Computed values

We ran BEEF-vdW on TlO3Cl (R3m, rhombohedral) (remark: doubtful: it relaxed to a cell whose proportions differ from the given one's by over 8%) and found that its volume is 20.1 Å^3/atom.

When NbVC (P21/m, monoclinic) is calculated with r2SCAN, the volume is 12.6 Å^3/atom.